First-principles data

intermetallic Pt2Ni3Pb4 [P3m1, #156], -1.5% biaxial strain in the (0001) plane by PBEsol => atomic volume 18.3 Å3/atom
CSi7 [P-4m2, #115], +3% uniaxial strain along [110] by r²SCAN => cell length a 3.691 Å, c 10.35 Å, ρ_calc 2.458 g/cm³, average distance from each atom to its closest neighbor 2.230 Å, shortest C nearest-neighbour distance 2.092 Å, longest C bond length in the first coordination shell 2.092 Å
intermetallic Ti5MoRu4 [P4/mmm, #123] by vdW-DF-C09 => density of electronic states g(E) within roughly 0.2 eV on either side of the Fermi level 0.543 states/eV per atom
TiNbPtSi3 [Amm2] by r²SCAN => atomic volume 15.7 Å3/atom
sodium lithium scandium sulfide NaLiSc2S4 [P3m1, #156] by MS2 => electron effective mass 0.86 m0
Pb3SeTe2 [Cmmm, #65], at 2 GPa by GFN1-xTB (tight binding) => atomic volume 24.1 Å3/atom
ZrMo3Se6Te2 [P3m1] by rev-vdW-DF2 => formation energy -0.54 eV per atom
RuCoPt2Al6 [P3m1] by SG4 => calculated band gap 0.00 eV
plutonium iridium silicide PuIr2Si2 [P4/nmm, #129] by MS-PBEl (remark: not the ground state) => density of electronic states g(E) within roughly 0.2 eV on either side of the Fermi level 2.097 states/eV per atom, spin polarisation of the electronic states near the Fermi level 77.82 %, highest spin magnetic moment among all atomic sites 4.934 Bohr magnetons
W5Si3 [I4/mcm], +1.6% biaxial strain in the (110) plane by r²SCAN => (110) out-of-plane strain -1.117 %
MgHg4S4Te [I-4m2, #119] by PBEsol => formation energy -0.39 eV per atom
InAl4P2As3 [I-4m2] by r²SCAN => atomic volume 22.9 Å3/atom
zinc selenide [I-43m, #217] by r²SCAN => onset energy of strong light absorption (abs. coeff. 10/μm) 3.377 eV, reflectance R at λ = 589 nm 19.48 %, refractive index n (λ = 589 nm) 2.580, optical extinction coefficient at a wavelength of 589 nm 0.006, refractive index n (λ = 193 nm) 1.932, optical extinction coefficient at a wavelength of 193 nm 1.895; vs observed: ZnSe (F-43m): refractive index = 2.4 (infrared)
PbSi6CGe6 [Cm] by PET-OMAD-S (machine-learned potential) => atomic volume 20.2 Å3/atom
intermetallic Nb6MnTl [Pm-3, #200] by HSE06 => calculated band gap 0.00 eV
Ga5As2Sb3 [I-4m2, #119], +2.4% uniaxial strain along [110], other dimensions held by GW (G0W0@r²SCAN) => calculated E_g^dir 0.725 eV
PbGe2Si5 [Pmm2, #25], at 8 GPa by TASK (remark: doubtful) => refractive index n (λ = 589 nm) 3.982, optical extinction coefficient at a wavelength of 589 nm 0.193
intermetallic TiZn2Al5 [C2/m, #12], +1% biaxial strain in the (010) plane by HSEsol => atomic volume 15.9 Å3/atom
TiVAs [P-62m], on the lattice of TiCrAs by r²SCAN => total magnetic moment per atom 0.42 μB/atom
Ti2Mo2AgCu5 [P4mm] by PBEsol => total magnetic moment per atom 0.04 μB/atom
LaCuF6 [R-3m] by PBEsol (remark: doubtful) => hole effective mass (harmonic mean over directions) 1.500 m0
tetragonal Mn3Ga by MACE-MPA-0 (machine-learned potential) (remark: not the ground state; doubtful: it relaxed to a cell whose proportions differ from the given one's by over 8%) => Hill shear modulus 55.67 GPa, E_VRH 144.7 GPa, structural energy difference relative to the P63/mmc form 17.86 meV/atom, VRH Poisson's ratio 0.300, longitudinal wave speed c_L in a polycrystal 5.025 km s⁻¹, polycrystalline shear wave velocity 2.686 km s⁻¹
Cd3Zn [Fm-3m] by rMGGAC => density of electronic states g(E) within roughly 0.2 eV on either side of the Fermi level 0.340 states/eV per atom, average electron speed at the Fermi level 15.01 10⁵ m/s
cadmium hafnium titanium oxide Cd2HfTiO6 [R3, #146], -1.5% uniaxial strain along [0001] by HSE06+BSE => refractive index n at 589 nm with electron-hole interaction 2.301